compound & space group & theory & result \\
\hline
CdV$_{2}$Te$_{4}$ & C2/m, monoclinic & MACE-MPA-0 (machine-learned potential) & V/N 26.5 Å³ per atom \\
ScGa$_{4}$AlP$_{6}$ & P3m1, trigonal & r2SCAN+SOC & hole effective mass (harmonic mean over directions) 0.387 m_0 \\